{"formula": "Se2F", "sg": "P1", "xc": "r²SCAN+rVV10 shifted to the HSE06 gap", "long-wavelength refractive index": 2.95, "electronic part of the relative permittivity (εel)": 8.72, "n(589 nm)": 3.22, "Δn(λ → ∞)": 0.687, "refractive-index anisotropy at 589 nm": 0.373, "direct absorption edge (α = 1 μm⁻¹) [eV]": 1.71}
{"formula": "Li4Fe2SiO7", "sg": "P-1", "xc": "r²SCAN+U shifted to the HSE06 gap", "long-wavelength refractive index": 1.97, "electronic part of the relative permittivity (εel)": 3.87, "n(589 nm)": 2.03, "Δn(λ → ∞)": 0.118, "refractive-index anisotropy at 589 nm": 0.136, "Abbe number Vd": 21}